PdNi2AgIn2 (space group Cmmm) / MACE-MPA-0 (machine-learned potential) (remark: without LO-TO splitting) / highest Γ-point phonon frequency 199 cm⁻¹
FeMnAs4 (space group P2/m) / PBEsol+DMFT / largest paramagnetic-state d-shell local moment at long times 1.291 μ_B / largest unscreened (instantaneous) d-shell local moment 2.196 μ_B / mass enhancement m*/m 2.589
Sn3Ge2 (space group Imm2) / GFN1-xTB (tight binding) / volume 29.4 Å³ per atom
Zn2MgSrGe2 (space group P-3m1), (0001) biaxial strain, ε∥ = -2.4%, ε⊥ = 0 / r2SCAN meta-GGA (remark: doubtful: two programs disagree under PBEsol) / E_strain 15.22 meV atom⁻¹
SbSeCl (space group C2/m), +2% equibiaxial strain in (100) / HSE06+D3 / computed band gap 1.46 eV
ordered CdBeS0.5Te1.5 (space group P3m1) / r2SCAN meta-GGA / crystal density 5.152 g/cc / mean nearest-neighbor separation 2.525 Å / length of lattice vector a 4.158 Å / cell parameter along the c axis 14.16 Å / average Be-site bond length (4 nearest neighbors) 2.477 Å
ordered In0.5Al0.5P0.75As0.25 (space group R3m) / DFT (PBEsol) (remark: without LO-TO splitting) / highest Γ-point phonon frequency 432 cm⁻¹
CdBeGe2As4 (space group I-4), ε_[001] = -1%, uniaxial / HSE06 hybrid DFT (remark: without LO-TO splitting) / highest Γ-point phonon frequency 481 cm⁻¹